Calculated properties

At the DFT (r2SCAN) level, arsenic at the selenium position (As_Se) (site 2 of 3) in Pb3SnSSe3 [Pmm2, no. 25] (1-in-12 replacement) shows a theoretical gap between filled and empty levels of 0.000 eV. At the BEEF-vdW level, a neutral yttrium vacancy (V_Y) (site 2 of 4) in Y8CoIn3 [P63mc, no. 186] (24 atoms per supercell) shows a theoretical gap between filled and empty levels of 0.000 eV. According to PBE0, gold at the lead position (Au_Pb) in CsPbInCl6 [P312, no. 149] (1-in-6 replacement) has a theoretical gap between filled and empty levels of 2.641 eV, a net spin moment of the cell of 1 μB and a largest spin moment on one atom of 0.475 μB. At the DFT-PBEsol level, MnIn2HfO6 [R3] shows a theoretical gap between filled and empty levels of 0.000 eV.